Simulation summary

Compound	Symmetry	Case	Theory	VBM depth below vacuum [eV]
(010) monoclinic ordered In0.25Al0.25Ga0.5P surface	Cm	film thickness 5.9 Å	GGA-PBEsol	5.67